Co2AgAl2 (space group C2/m) by PBEsol+SOC -> total magnetic moment per atom 0.49 μB per atom
Cu4Fe2SiGeS8 (space group Pm, no. 6) by r2SCAN+rVV10 -> total magnetic moment per atom 0.50 μB per atom
Co2Ni3Ru3 (space group Immm, no. 71) by DFT (LDA) -> total magnetic moment per atom 0.33 μB per atom
V2AgPd5 (space group I4/mmm, no. 139), on the lattice of V2NiPd5 by DFT (r2SCAN) -> total magnetic moment per atom 0.44 μB per atom
LiFeF6 (space group P312, no. 149), on the lattice of LiRuF6 by DFT (PBEsol) -> total magnetic moment per atom 0.38 μB per atom
monoclinic MnV2O6 by r2SCAN+rVV10 -> total magnetic moment per atom 0.56 μB per atom
Co2Al2SnSi (space group Imma, no. 74) by HISS -> total magnetic moment per atom 0.21 μB per atom
Mg2VO4 (space group C2/m, no. 12) by HISS -> total magnetic moment per atom 0.14 μB per atom